DFT results

## CsPbPO4 in Pnma
r²SCAN results
Bader volume averaged over Cs sites: 34.7 Å³
Bader volume averaged over Pb sites: 23.7 Å³
Bader volume averaged over P sites: 2.9 Å³
Bader volume averaged over O sites: 16.7 Å³

## RuNbTa14 in Cmmm, no. 65
r²SCAN results
Bader volume averaged over Ta sites: 17.6 Å³
Bader volume averaged over Nb sites: 16.4 Å³
Bader volume averaged over Ru sites: 20.6 Å³

## Au2Cu4Pd3 in C2/m, no. 12
r²SCAN results
imaginary dielectric function ε2 (interband only) at 3 eV: 9.4
imaginary dielectric function ε2 (interband only) at 5 eV: 5.1

## AgGdSeS in P21, no. 4
r²SCAN results
avg. spin mag. moment per Gd (own + induced): 7 μB

## LiMn3H6Se8O24 in R-3, no. 148
HSE06 results
largest sphere-integrated Mn moment magnitude: 3.33 μB

## UCu2Sr2S5 in C2/m, no. 12
r²SCAN results
Bader partial charge averaged over Sr sites: 1.55 e
Bader partial charge averaged over Cu sites: 0.46 e
Bader partial charge averaged over U sites: 2.03 e
Bader partial charge averaged over S sites: -1.21 e

## N2H8Ge7O15 in C2/c, no. 15
r²SCAN results
valence-band separation Ev1 − Ev2: 0.00 eV

## Dy6Ni2Ga in Immm
r²SCAN results
spectral reflectance R(λ) at 450 nm: 51 %
spectral reflectance R(λ) at 550 nm: 54 %
spectral reflectance R(λ) at 633 nm: 57 %
spectral reflectance R(λ) at 650 nm: 58 %